{"formula": "Sc2Mn2Ga2C", "sg": "C2/m", "case": "(100) surface, 8.7 Å film", "xc": "PBEsol", "remark": "doubtful", "work function [eV]": 3.99}
{"formula": "MgYAl4", "sg": "Immm", "case": "(100) surface, 11.2 Å film", "xc": "r2SCAN+rVV10", "work function [eV]": 4.14}
{"formula": "MgRhCuSn", "sg": "F-43m", "case": "(110) surface, 8.9 Å film", "xc": "r2SCAN+SOC", "work function [eV]": 4.08}
{"formula": "(10-10) La6In2Al surface", "sg": "P-62m", "case": "14.6 Å film", "xc": "LDA", "work function [eV]": 2.93}